Calculated properties

Formula & Space group & Theory & Remark & Surface band gap as a percentage of the bulk gap at the semi-local level [%] \\
\hline
MgGeP2 & Pna21, no. 33 & derived from a search for surface states (r2SCAN) & may differ on a face or cut of like energy & 88 \\
Si & - & derived from a search for surface states (r2SCAN) & - & 40 \\
Tl2In2SeS3 & C2/c, no. 15 & derived from a search for surface states (r2SCAN+rVV10) & - & 100 \\
Mg3Be4Te7 & C2, no. 5 & derived from a search for surface states (r2SCAN+rVV10) & may differ on a face or cut of like energy & 97 \\
Zn2Be2Se3S & Pmn21 & derived from a search for surface states (r2SCAN) & may differ on a face or cut of like energy & 99 \\
MgZnAl2GeTe3 & Pmc21 & derived from a search for surface states (r2SCAN) & - & 100 \\
CaMg2AsP & Pnma, no. 62 & derived from a search for surface states (r2SCAN) & - & 68 \\
InGaTe3 & Cc, no. 9 & derived from a search for surface states (r2SCAN) & - & 80 \\
In3Ga3As2Se6 & Pm & derived from a search for surface states (r2SCAN+rVV10) & - & 5 \\
SrCu2GeSe2S2 & P3121, no. 152 & derived from a search for surface states (r2SCAN) & - & 99 \\
Ba2As2O7 & Pnma, no. 62 & derived from a search for surface states (r2SCAN) & - & 100 \\
ZnAl2P2S & P3m1, no. 156 & derived from a search for surface states (r2SCAN) & - & 72 \\
AgGaSi3H2Cl3 & C2/m, no. 12 & derived from a search for surface states (r2SCAN) & - & 100 \\
BeSi4O9 & C2, no. 5 & derived from a search for surface states (r2SCAN) & - & 84 \\
spinel CdAl2O4 & - & derived from a search for surface states (r2SCAN) & - & 70 \\
chalcopyrite GaAlAs2 & I-42d, no. 122 & derived from a search for surface states (r2SCAN) & may differ on a face or cut of like energy & 73 \\
ZnSO4 & Pna21 & derived from a search for surface states (r2SCAN) & may differ on a face or cut of like energy & 94 \\
BeB12N2 & R-3m, no. 166 & derived from a search for surface states (r2SCAN+rVV10) & may differ on a face or cut of like energy; the crystal distorts in a learned potential & 17 \\
MgCd7Te8 & F-43m, no. 216 & derived from a search for surface states (r2SCAN+rVV10) & - & 99 \\
CaScAl3O7 & Cc, no. 9 & derived from a search for surface states (r2SCAN) & a learned potential puts a cut that couldn't be used 0.14 J/m² lower & 61 \\
BaAl4O7 & Pmn21, no. 31 & derived from a search for surface states (r2SCAN) & a learned potential puts a cut that couldn't be used 0.18 J/m² lower & 53 \\
Be2GeSi7O18 & P1, no. 1 & derived from a search for surface states (r2SCAN) & - & 89 \\
X2-Y2SiO5 & C2/c, no. 15 & derived from a search for surface states (r2SCAN) & may differ on a face or cut of like energy & 87 \\
Ho2OCl3 & C2/m & derived from a search for surface states (r2SCAN+rVV10) & 4f levels left out & 99 \\